We ran RPBE on rescaled rev-vdW-DF2 geometries on a layer of atomic O on the Si-terminated C54-TiSi2(111) surface (axes a < b < c, 4.4 O atoms/nm²) (remark: the same calculation in rev-vdW-DF2 missed its lab check on pure metals; the clean surface is partly reconstructed) and found that its mean adsorption energy per O atom (O taken from gaseous H2O minus H2, negative if exothermic) is -0.87 eV.